Simulation summary

harmonic transition-state theory on RPBE//rev-vdW-DF2 run on the reaction Si(CH3)2(N(CH3)2)* → N(CH3)2* + Si(CH3)2* on Mo(110) finished: log10(kf/s⁻¹) at 200 °C = 6.7, log10(kf/s⁻¹) at 300 °C = 7.9, log10(kf/s⁻¹) at 400 °C = 8.8, common logarithm of the rate constant of the back reaction in s⁻¹ per site, at 300 °C and unit coverages = 4.8
harmonic transition-state theory on RPBE//rev-vdW-DF2 run on the reaction CH3CH2C* → CH3CHC* + H* on Al-terminated Al3Ti(110) finished: log10(kf/s⁻¹) at 200 °C = 5.3, log10(kf/s⁻¹) at 300 °C = 6.6, log10(kf/s⁻¹) at 400 °C = 7.5, common logarithm of the rate constant of the back reaction in s⁻¹ per site, at 300 °C and unit coverages = 10.1
harmonic transition-state theory on optB88-vdW//rev-vdW-DF2 run on elementary step SiI3* + * → SiI2* + I* on Cu(111) (remark: the same calculation in rev-vdW-DF2 missed its lab check on barriers; the path may rise further; only an estimate, as no saddle converged; further bonds break past the saddle) finished: log10(kf/s⁻¹) at 200 °C = 12.2, log10(kf/s⁻¹) at 300 °C = 12.2, log10(kf/s⁻¹) at 400 °C = 12.2, common logarithm of the rate constant of the back reaction in s⁻¹ per site, at 300 °C and unit coverages = 9.8
harmonic transition-state theory on optB88-vdW//rev-vdW-DF2 run on CH2CHCC* → CHCHCC* + H* on Al/Ir-terminated IrAl(110) (remark: the same calculation in rev-vdW-DF2 missed its lab check on barriers) finished: log10(kf/s⁻¹) at 200 °C = 9.6, log10(kf/s⁻¹) at 300 °C = 10.3, log10(kf/s⁻¹) at 400 °C = 10.8, common logarithm of the rate constant of the back reaction in s⁻¹ per site, at 300 °C and unit coverages = 5.6
harmonic transition-state theory on rev-vdW-DF2 run on CH3CO* fragmentation step giving CH3* + CO* on an Rh(111) slab (remark: this method missed its lab check on barriers) finished: log10(kf/s⁻¹) at 200 °C = 1.8, log10(kf/s⁻¹) at 300 °C = 3.7, log10(kf/s⁻¹) at 400 °C = 5.0, common logarithm of the rate constant of the back reaction in s⁻¹ per site, at 300 °C and unit coverages = -1.4
harmonic transition-state theory on optB88-vdW//rev-vdW-DF2 run on elementary step CH3CO* + * → CH3C* + O* on Ru(10-11) (remark: the same calculation in rev-vdW-DF2 missed its lab check on barriers) finished: log10(kf/s⁻¹) at 200 °C = 7.7, log10(kf/s⁻¹) at 300 °C = 8.6, log10(kf/s⁻¹) at 400 °C = 9.3, common logarithm of the rate constant of the back reaction in s⁻¹ per site, at 300 °C and unit coverages = -1.9
harmonic transition-state theory on rev-vdW-DF2 run on decomposition SiF3I* → SiF2I* + F* over MnP-structured RhSi (011), Si termination, axes b < a < c (remark: this method missed its lab check on barriers; further bonds break past the saddle) finished: log10(kf/s⁻¹) at 200 °C = 5.4, log10(kf/s⁻¹) at 300 °C = 6.6, log10(kf/s⁻¹) at 400 °C = 7.4, common logarithm of the rate constant of the back reaction in s⁻¹ per site, at 300 °C and unit coverages = -4.4, reactive sticking coefficient at 300 °C (log10) = -5.9
harmonic transition-state theory on RPBE//rev-vdW-DF2 run on reaction CH2NH2* → CH2* + NH2* on Al-terminated γ-TiAl(110) finished: log10(kf/s⁻¹) at 200 °C = 3.7, log10(kf/s⁻¹) at 300 °C = 5.4, log10(kf/s⁻¹) at 400 °C = 6.6, common logarithm of the rate constant of the back reaction in s⁻¹ per site, at 300 °C and unit coverages = -2.8
harmonic transition-state theory on optB88-vdW//rev-vdW-DF2 run on reaction RuH(PF3)2* → RuH(PF3)* + PF3* on Ru/Si-terminated CsCl-type RuSi(110) (remark: the same calculation in rev-vdW-DF2 missed its lab check on barriers) finished: log10(kf/s⁻¹) at 200 °C = 2.6, log10(kf/s⁻¹) at 300 °C = 4.4, log10(kf/s⁻¹) at 400 °C = 5.6, common logarithm of the rate constant of the back reaction in s⁻¹ per site, at 300 °C and unit coverages = 5.1
harmonic transition-state theory on RPBE//rev-vdW-DF2 run on elementary step N(CH3)2* + * → CH3NCH2* + H* on Ir(111) finished: log10(kf/s⁻¹) at 200 °C = 8.9, log10(kf/s⁻¹) at 300 °C = 9.6, log10(kf/s⁻¹) at 400 °C = 10.1, common logarithm of the rate constant of the back reaction in s⁻¹ per site, at 300 °C and unit coverages = 5.1
harmonic transition-state theory on r2SCAN+rVV10//rev-vdW-DF2 run on the reaction C2* → 2 C* on Al/Sc-terminated Al3Sc(111) (remark: the same calculation in rev-vdW-DF2 missed its lab check on barriers; the surface itself rearranges) finished: log10(kf/s⁻¹) at 200 °C = -1.7, log10(kf/s⁻¹) at 300 °C = 0.9, log10(kf/s⁻¹) at 400 °C = 2.7
harmonic transition-state theory on r2SCAN+rVV10//rev-vdW-DF2 run on reaction Co(EtCp)2* → Co(EtCp)* + (EtCp)* on Si-terminated CoSi2(111) (remark: the same calculation in rev-vdW-DF2 missed its lab check on barriers; the saddle is mainly another motion than the bond's breaking) finished: log10(kf/s⁻¹) at 200 °C = -7.1, log10(kf/s⁻¹) at 300 °C = -3.5, log10(kf/s⁻¹) at 400 °C = -0.9, common logarithm of the rate constant of the back reaction in s⁻¹ per site, at 300 °C and unit coverages = -17.7, reactive sticking coefficient at 300 °C (log10) = -6.6
harmonic transition-state theory on rev-vdW-DF2 run on reaction AlCpI* → Al(Cp)* + I* on Al-terminated Al3Ta(110) (remark: this method missed its lab check on barriers) finished: log10(kf/s⁻¹) at 200 °C = 9.9, log10(kf/s⁻¹) at 300 °C = 10.5, log10(kf/s⁻¹) at 400 °C = 10.8, common logarithm of the rate constant of the back reaction in s⁻¹ per site, at 300 °C and unit coverages = 12.0
harmonic transition-state theory on r2SCAN+rVV10//rev-vdW-DF2 run on N(CH3)2* → CH3NCH2* + H* on the Si-terminated C54-TiSi2(111) surface (remark: the same calculation in rev-vdW-DF2 missed its lab check on barriers) finished: log10(kf/s⁻¹) at 200 °C = 0.6, log10(kf/s⁻¹) at 300 °C = 2.8, log10(kf/s⁻¹) at 400 °C = 4.3, common logarithm of the rate constant of the back reaction in s⁻¹ per site, at 300 °C and unit coverages = 3.2
harmonic transition-state theory on RPBE//rev-vdW-DF2 run on Ti(CH3)(NH3)Cl3* → Ti(CH3)Cl3* + NH3* on N/Ti-terminated TiN(100) (remark: only an estimate, as no saddle converged) finished: log10(kf/s⁻¹) at 200 °C = 10.2, log10(kf/s⁻¹) at 300 °C = 11.0, log10(kf/s⁻¹) at 400 °C = 11.6
harmonic transition-state theory on rev-vdW-DF2 run on reaction SiH3OCH(CH2N(CH3)2)(CH3)* → SiH2OCH(CH2N(CH3)2)(CH3)* + H* on Ni/Si-terminated NiSi(010) (axes b < a < c) (remark: this method missed its lab check on barriers; it probably has a faster way to split) finished: log10(kf/s⁻¹) at 200 °C = 12.9, log10(kf/s⁻¹) at 300 °C = 13.0, log10(kf/s⁻¹) at 400 °C = 13.0, common logarithm of the rate constant of the back reaction in s⁻¹ per site, at 300 °C and unit coverages = 6.4, reactive sticking coefficient at 300 °C (log10) = 0.0
harmonic transition-state theory on RPBE//rev-vdW-DF2 run on MoO(NH2)Cl2* + H* → MoO(NH2)Cl* + HCl* on the Mo/N-terminated β-Mo2N(001) surface (remark: the program warned about an electronic state; only an estimate, as no saddle converged) finished: log₁₀(k1/s⁻¹), forward step, per site with θ = 1 for each adsorbed reactant, T = 200 °C = -12.8, log₁₀(k1/s⁻¹), forward step, per site with θ = 1 for each adsorbed reactant, T = 300 °C = -7.9, log₁₀(k1/s⁻¹), forward step, per site with θ = 1 for each adsorbed reactant, T = 400 °C = -4.6, common logarithm of the rate constant of the back reaction in s⁻¹ per site, at 300 °C and unit coverages = 8.8
harmonic transition-state theory on RPBE//rev-vdW-DF2 run on CH2CH* fragmentation step giving CH2* + CH* on an Pt(111) slab finished: log10(kf/s⁻¹) at 200 °C = -3.1, log10(kf/s⁻¹) at 300 °C = -0.2, log10(kf/s⁻¹) at 400 °C = 1.8, common logarithm of the rate constant of the back reaction in s⁻¹ per site, at 300 °C and unit coverages = -1.0
harmonic transition-state theory on RPBE//rev-vdW-DF2 run on the reaction CH3CO* → CH3C* + O* on W(110) finished: log10(kf/s⁻¹) at 200 °C = 11.9, log10(kf/s⁻¹) at 300 °C = 12.2, log10(kf/s⁻¹) at 400 °C = 12.3, common logarithm of the rate constant of the back reaction in s⁻¹ per site, at 300 °C and unit coverages = -4.8
harmonic transition-state theory on RPBE//rev-vdW-DF2 run on the reaction COOH* → CO* + OH* on Al/Ni-terminated NiAl(110) finished: log10(kf/s⁻¹) at 200 °C = 7.6, log10(kf/s⁻¹) at 300 °C = 8.5, log10(kf/s⁻¹) at 400 °C = 9.2, common logarithm of the rate constant of the back reaction in s⁻¹ per site, at 300 °C and unit coverages = 1.1
harmonic transition-state theory on optB88-vdW//rev-vdW-DF2 run on dissociation of adsorbed SiClOCH3 into SiOCH3* and Cl* on Si-terminated TaSi2(10-12) (remark: the same calculation in rev-vdW-DF2 missed its lab check on barriers) finished: log10(kf/s⁻¹) at 200 °C = 9.2, log10(kf/s⁻¹) at 300 °C = 10.0, log10(kf/s⁻¹) at 400 °C = 10.5, common logarithm of the rate constant of the back reaction in s⁻¹ per site, at 300 °C and unit coverages = 6.1
harmonic transition-state theory on r2SCAN+rVV10//rev-vdW-DF2 run on dissociation of adsorbed SiFI into SiF* and I* on Si-terminated NiSi2(111) (remark: the same calculation in rev-vdW-DF2 missed its lab check on barriers; no saddle, as the path falls straight to the products) finished: log10(kf/s⁻¹) at 200 °C = 13.0, log10(kf/s⁻¹) at 300 °C = 13.0, log10(kf/s⁻¹) at 400 °C = 12.9, common logarithm of the rate constant of the back reaction in s⁻¹ per site, at 300 °C and unit coverages = 10.9
harmonic transition-state theory on rev-vdW-DF2 run on SiH3N(CH3)2* → N(CH3)2* + SiH3* on Co/Si-terminated CoSi(100) (remark: this method missed its lab check on barriers; it probably has a faster way to split) finished: log10(kf/s⁻¹) at 200 °C = 2.3, log10(kf/s⁻¹) at 300 °C = 4.2, log10(kf/s⁻¹) at 400 °C = 5.5, common logarithm of the rate constant of the back reaction in s⁻¹ per site, at 300 °C and unit coverages = 3.9, reactive sticking coefficient at 300 °C (log10) = 0.0
harmonic transition-state theory on r2SCAN+rVV10//rev-vdW-DF2 run on the reaction CH3CH* → CH3C* + H* on Sc/Si-terminated ScSi(010) (axes c < a < b) (remark: the same calculation in rev-vdW-DF2 missed its lab check on barriers) finished: log10(kf/s⁻¹) at 200 °C = 4.2, log10(kf/s⁻¹) at 300 °C = 5.7, log10(kf/s⁻¹) at 400 °C = 6.7, common logarithm of the rate constant of the back reaction in s⁻¹ per site, at 300 °C and unit coverages = 3.0
harmonic transition-state theory on r2SCAN+rVV10//rev-vdW-DF2 run on the reaction cyclo[C(CH2CH3)CH2CH2CHCH]* → EtCpH* + H* on Ni(111), EtCpH: 1-ethylcyclopentadiene (remark: the same calculation in rev-vdW-DF2 missed its lab check on barriers) finished: log10(kf/s⁻¹) at 200 °C = 9.7, log10(kf/s⁻¹) at 300 °C = 10.2, log10(kf/s⁻¹) at 400 °C = 10.6, common logarithm of the rate constant of the back reaction in s⁻¹ per site, at 300 °C and unit coverages = 7.0
harmonic transition-state theory on RPBE//rev-vdW-DF2 run on the reaction MoH2* → MoH* + H* on Si-terminated tetragonal MoSi2(112) (remark: the barrier may be too low, as DFT didn't follow the whole path) finished: log10(kf/s⁻¹) at 200 °C = 6.3, log10(kf/s⁻¹) at 300 °C = 7.5, log10(kf/s⁻¹) at 400 °C = 8.4, common logarithm of the rate constant of the back reaction in s⁻¹ per site, at 300 °C and unit coverages = 6.4
harmonic transition-state theory on r2SCAN+rVV10//rev-vdW-DF2 run on reaction Zr(N(CH3)2)(Cp)* → Zr(Cp)* + N(CH3)2* on Si-terminated ZrSi2(021) (axes c < a < b) (remark: the same calculation in rev-vdW-DF2 missed its lab check on barriers) finished: log10(kf/s⁻¹) at 200 °C = 9.9, log10(kf/s⁻¹) at 300 °C = 10.5, log10(kf/s⁻¹) at 400 °C = 10.9, common logarithm of the rate constant of the back reaction in s⁻¹ per site, at 300 °C and unit coverages = 3.4
harmonic transition-state theory on r2SCAN+rVV10//rev-vdW-DF2 run on surface decomposition of SiH2Cl* to SiH2* + Cl* on the Si termination of tetragonal-phase WSi2(112) (remark: the same calculation in rev-vdW-DF2 missed its lab check on barriers) finished: log10(kf/s⁻¹) at 200 °C = 6.1, log10(kf/s⁻¹) at 300 °C = 7.1, log10(kf/s⁻¹) at 400 °C = 7.9, common logarithm of the rate constant of the back reaction in s⁻¹ per site, at 300 °C and unit coverages = 1.9
harmonic transition-state theory on rev-vdW-DF2 run on the reaction HMe-amd* → Me-amd* + H* on Al-terminated θ-CuAl2(001), HMe-amd: N,N'-dimethylacetamidine, Me-amd: N,N'-dimethylacetamidinate (remark: this method missed its lab check on barriers) finished: log10(kf/s⁻¹) at 200 °C = 4.9, log10(kf/s⁻¹) at 300 °C = 6.5, log10(kf/s⁻¹) at 400 °C = 7.7, common logarithm of the rate constant of the back reaction in s⁻¹ per site, at 300 °C and unit coverages = 2.8, reactive sticking coefficient at 300 °C (log10) = 0.0